DFT results

attack of OH⁻ on SiF3-OSn(OH)3 (a cluster representing tin silicate) that breaks the Si–O bond in water, associative attack at 1 molar etchant, with 3 more water molecules included explicitly
functional: PBE0-D3(BJ)/SMD//B3LYP-D4
remark: this method missed its lab check; the metal has fewer neighbors than in many solids, so may react far more easily than its film; the metal may hold too few waters; forms with a further bridge, which can be much lower, were left out
Gibbs energy barrier at 25 °C (largest rise from the reactants or any minimum reached first): 30.4 kJ/mol
log10 of the Eyring rate per bond in s⁻¹ (25 °C, 1 mol/L of etchant): 7.5